First-principles data

## BiAlS3 (C2/m)
r2SCAN+rVV10 results
atomic volume: 24 Å3/atom

## Mg6Zn14MoTe3O32 (C2)
HSE06 results
atomic volume: 11 Å3/atom

## NiCr2O7 (Cmcm)
r2SCAN+U+rVV10 results
atomic volume: 15 Å3/atom

## Na3C2As (P3m1, No. 156)
r2SCAN results
atomic volume: 19 Å3/atom

## LaYCoAlO6 (P21, No. 4)
r2SCAN results
atomic volume: 11 Å3/atom

## ScCoSi (Pnma)
r2SCAN results
atomic volume: 15 Å3/atom

## AlTa4Se9 (P3m1, No. 156)
r2SCAN+D4 results
atomic volume: 29 Å3/atom

## ZnSCl2 (C2, No. 5)
PBE0 results
atomic volume: 35 Å3/atom

## CoPt2 (I4/mmm)
r2SCAN results
atomic volume: 14 Å3/atom

## TaSeBr (C2/m, No. 12)
vdW-DF-cx results
atomic volume: 23 Å3/atom

## Pt6Cu2B (P-62m, No. 189)
r2SCAN results
atomic volume: 14 Å3/atom

## Sn2B2O7 (C2/m, No. 12)
r2SCAN results
atomic volume: 10 Å3/atom

## Ti3Ta22Hg5 (P4, No. 75)
r2SCAN results
atomic volume: 18 Å3/atom

## ordered RbCdBr0.5Cl2.5 (Pmc21, No. 26)
r2SCAN+rVV10 results
atomic volume: 28 Å3/atom

## BiReO5 (P-1, No. 2)
r2SCAN+rVV10 results
atomic volume: 17 Å3/atom

## InGa3N4 (Cm)
r2SCAN+rVV10 results
atomic volume: 12 Å3/atom

## BiTa6O10(AsO4)5 (P1)
r2SCAN+rVV10 results
atomic volume: 12 Å3/atom

## CuMoN2 (P-6m2, No. 187)
r2SCAN results
atomic volume: 11 Å3/atom

## Nb5Au2Zn (Pmm2)
r2SCAN results
atomic volume: 17 Å3/atom

## K7AsS2 (Cmcm, No. 63)
HSE06+D3 results
atomic volume: 31 Å3/atom

## TiIrGe (F-43m, No. 216)
r2SCAN results
atomic volume: 17 Å3/atom

## PaTe3 (P21/m, No. 11)
optB86b-vdW results
atomic volume: 32 Å3/atom

## Ce3O (P4/nmm)
PBEsol results
atomic volume: 20 Å3/atom

## Ti3NbN4 (Pm-3m, No. 221)
r2SCAN results
atomic volume: 10 Å3/atom